When Ta3NbC2 (Cm) is calculated with WC, the calculated energy gap is 0.00 eV.

We ran MS2 on C4HfMoTa2 (Pmm2) and found that its calculated energy gap is 0.00 eV.

When CdHg3Se2Te2 (Pm) (-3.6% biaxial (001) strain at constant perpendicular cell length) is calculated with PBEsol, the calculated energy gap is 0.00 eV.

When O4Sn3Zn (Pmm2) (Pmm2-ordered, unlike-pair fraction 35%) is calculated with LDA, the calculated energy gap is 0.46 eV.